DFT results

hafnium zirconate [#7], carbon–hydrogen complex (C_O–Hᵢ), ferroelectric orthorhombic phase with alternating (001) planes of Hf and Zr, q = +3, at the O site neighboring 2 Zr at 2.04–2.16 Å and 1 Hf at 2.13 Å; r2SCAN meta-GGA; Bader effective charge of an individual Zr atom at a distance of 2.8 Å from the defect center: 2.64 e; Bader effective charge of an individual O atom at a distance of 3.0 Å from the defect center: -1.34 e; Bader effective charge of an individual Zr atom at a distance of 3.1 Å from the defect center: 2.66 e; Bader effective charge of an individual Hf atom at a distance of 3.1 Å from the defect center: 2.67 e; Bader effective charge of an individual O atom at a distance of 3.1 Å from the defect center: -1.30 e; Bader effective charge of an individual Zr atom at a distance of 3.2 Å from the defect center: 2.68 e
monoclinic zirconium oxide [#14], arsenic-for-zirconium substitution (As_Zr), charge +1, atom: Zr with 7 O at 2.04 to 2.32 Å, 3.9 Å from the defect; r2SCAN meta-GGA; QTAIM atomic charge of Zr in the ground state: 2.67 e; Δq_Bader(Zr) relative to the pristine bulk: 0.01 e
(2×1)-reconstructed Si(100) surface with one Si–OH and one Si–H per dimer, all Si–OH on the same side of the row, Zr atom (in C8H25N4Zr; bonded to 4 N, and to O of the surface) of reacted Zr(NMe2)4 (turned into C8H25N4Zr (with H from the slab, on O)), adsorbed at an areal density of 0.85/nm²; r2SCAN on r2SCAN+rVV10 geometries (remark: other products may be lower); Q_Bader of Zr (ground state): 2.45 e
α-cristobalite SiO₂ (101) with silanol number α_OH = 4.9 nm⁻² (single silanols), Zr atom (in C4H13N2Zr; bonded to H and 2 N, and to 2 O of the surface) of the adsorbed product of the step O-Zr(NMe2)3* → O-ZrH(NMe2)2* + MeN=CH2 (earlier: Zr(NMe2)4 binds at O-H and loses NMe2 as HNMe2), adsorbed at an areal density of 0.61/nm²; r2SCAN on r2SCAN+rVV10 geometries (remark: the product may have lower forms); Q_Bader of Zr (ground state): 2.35 e; Bader charge of Zr with the core hole (hole charge included): 2.27 e; ΔN_Bader of the adsorbate (core-hole state minus ground state, overestimates charge transfer): 0.24
Ir(111), with a quarter layer of O in fcc hollows (2×2), Zr atom (bonded to 4 Cl, and to O and Ir of the surface) of intact adsorbed ZrCl4, coverage 0.98 per nm²; r2SCAN on r2SCAN+rVV10 geometries; Q_Bader of Zr (ground state): 2.35 e; Bader charge of Zr with the core hole (hole charge included): 2.12 e; ΔN_Bader of the adsorbate (core-hole state minus ground state, overestimates charge transfer): 0.95
tungsten silicide [#139], Zr substituting for W at the (110) stacking fault, displacement vector 1/4[1-11]; r2SCAN meta-GGA; Bader charge on Zr at the site closest to the fault plane: 1.18 e; d_min(Zr–X) at the site nearest the fault plane, X = any neighboring atom: 2.614 Å; Bader charge of Zr far from the fault: 1.15 e; nearest-neighbor distance of Zr far from the fault: 2.624 Å; relaxation volume far from the fault: 7.8 Å^3
orthorhombic Hf₀.₅Zr₀.₅O₂ sandwiched between W(001) electrodes with 6.0 additional O atoms/nm², Zr atom (bonded to 7 O at 2.02 to 2.38 Å; 5.5 Å into the orthorhombic Hf0.5Zr0.5O2 from the electrode's outer plane that the polarization points away from) in a stack; r2SCAN meta-GGA (remark: one small model of the interface; the stack has a lower, rebuilt form); topological (Bader) charge of Zr in the ground state: 2.69 e
hydroxylated wurtzite ZnO(0001), with 5.6 bridging OH per nm², Zr atom (in C6H18N3Zr; bonded to 3 N, and to 2 O of the surface) of the adsorbed product of the step O-H* + Zr(NMe2)4 → O-Zr(NMe2)3* + HNMe2, coverage 0.92 per nm²; r2SCAN on r2SCAN+rVV10 geometries (remark: the slab has an unscreened polarization field; the product may have lower forms); Q_Bader of Zr (ground state): 2.46 e; Bader charge of Zr with the core hole (hole charge included): 2.44 e; ΔN_Bader of the adsorbate (core-hole state minus ground state, overestimates charge transfer): 0.47
TiN(001)/monoclinic ZrO₂(010)/TiN(001) capacitor with excess oxygen (5.5 atoms/nm²), Zr atom (bonded to 7 O at 2.08 to 2.34 Å; 2.6 Å from the defect's centre; 2.9 Å into the monoclinic ZrO2(010) from the electrode's outer plane) at interstitial H (2.0 Å into the monoclinic ZrO2(010) from the electrode's outer plane) in a stack; r2SCAN meta-GGA (remark: one small model of the interface); topological (Bader) charge of Zr in the ground state: 2.68 e; number of extra electrons on the core-ionised atom in bands within approximately 1 eV of the Fermi level: 0.57
hydroxylated (0001) surface of α-Al₂O₃ with a bridging OH density of 15.3 nm⁻², Zr atom (bonded to 4 I, and to 3 O of the surface) of intact adsorbed ZrI4, adsorbed at an areal density of 0.73/nm²; r2SCAN on r2SCAN+rVV10 geometries; Q_Bader of Zr (ground state): 2.27 e; Bader charge of Zr with the core hole (hole charge included): 2.04 e; ΔN_Bader of the adsorbate (core-hole state minus ground state, overestimates charge transfer): 0.31
cobalt metal [#194], decohesion at a (0001) layer of zirconium atoms substituting for cobalt, 4.78 Zr atoms/nm² (1 per 4 primitive surface cells), charge-neutral supercell, cleaved between atomic layers 1.98 Å apart, Zr on the relaxed cleavage surface; DFT (PBEsol); Zr Bader charge: 1.22 e; closest Zr-Co contact: 2.545 Å; signed perpendicular distance Δz of Zr above the outermost atom of the host: 0.66 Å; local magnetic moment on Zr: 0.31 Bohr magnetons
one Zr atom on free-standing monolayer 1H-MoS2 with O in place of one S of the upper face, where it lands from above; r2SCAN+rVV10; net Bader charge of Zr: 1.70 e; Hirshfeld moment on Zr: 0.57 Bohr magnetons; total spin magnetic moment: 2 Bohr magnetons; shortest zirconium–oxygen distance: 1.90 Å; shortest zirconium–sulfur distance: 2.50 Å; shortest zirconium–molybdenum distance: 2.69 Å
amorphous WN with one added Zr atom, initially placed in the largest voids and relaxed, averaged over sites; r2SCAN meta-GGA (remark: a learned potential made the glass); Q_B(Zr), relaxed site: 2.08 e; volume assigned to zirconium at rest by Bader partitioning of the charge density: 11.9 Å^3; magnetic moment of Zr at rest: 0.0 Bohr magnetons; distance from Zr to its nearest neighbor at rest: 2.14 Å
molybdenum [#229], Zr replacing Mo at the peak of the γ-surface path for a 1/2[1-11] displacement on (110); r2SCAN meta-GGA; Bader charge on Zr at the site closest to the fault plane: 1.20 e; d_min(Zr–X) at the site nearest the fault plane, X = any neighboring atom: 2.79 Å; Bader charge of Zr far from the fault: 1.20 e; nearest-neighbor distance of Zr far from the fault: 2.779 Å; relaxation volume far from the fault: 4.7 Å^3
Ge [Fd-3m], Zr on Ge's site at the coherent twin boundary on (111), charge 0; r2SCAN (VASP); Bader charge on Zr at the site closest to the fault plane: 1.5 e; minimum Zr–Ge separation for the site nearest the fault plane: 2.609 Å; off-center displacement of Zr at the site closest to the fault plane: 0.04 Å; Bader charge of Zr far from the fault: 1.4 e; smallest zirconium–germanium separation well away from the fault: 2.574 Å; off-site shift Δr(Zr) at a site remote from the fault: 0.94 Å
carborundum [#186], Zr substituting for Si at the (0001) single Shockley-type stacking fault, (4,2) in Zhdanov notation,, 6H polytype, Zhdanov notation read towards the Si face, charge state 0; r2SCAN meta-GGA; Bader charge on Zr at the site closest to the fault plane: 2.02 e; d_min(Zr–X) at the site nearest the fault plane, X = any neighboring atom: 2.105 Å; Bader charge of Zr far from the fault: 2.06 e; nearest-neighbor distance of Zr far from the fault: 2.109 Å; relaxation volume far from the fault: 10.8 Å^3
bare (0001)-oriented ruthenium surface, Zr atom (bonded to 4 Cl, and to Ru of the surface) of intact adsorbed ZrCl4, adsorbed at an areal density of 0.99/nm²; r2SCAN on r2SCAN+rVV10 geometries; Q_Bader of Zr (ground state): 1.88 e; Bader charge of Zr with the core hole (hole charge included): 1.58 e; ΔN_Bader of the adsorbate (core-hole state minus ground state, overestimates charge transfer): 1.16
clean TiN(100) surface, Zr atom (bonded to 3 N and 5 C, and to N of the surface) of intact adsorbed ZrCp(NMe2)3, adsorbed at an areal density of 0.86/nm²; r2SCAN on r2SCAN+rVV10 geometries; Q_Bader of Zr (ground state): 2.16 e; Bader charge of Zr with the core hole (hole charge included): 1.77 e; ΔN_Bader of the adsorbate (core-hole state minus ground state, overestimates charge transfer): 1.19
clean MgO(100) surface, Zr atom (bonded to 4 Cl, and to O of the surface) of intact adsorbed ZrCl4, adsorbed at an areal density of 0.71/nm²; r2SCAN on r2SCAN+rVV10 geometries (remark: a bond of the surface opens); Q_Bader of Zr (ground state): 2.40 e